Nb2Se (space group C2/m) was studied in DFT-PBEsol, where its magnetic moment equals 0.00 μB/atom.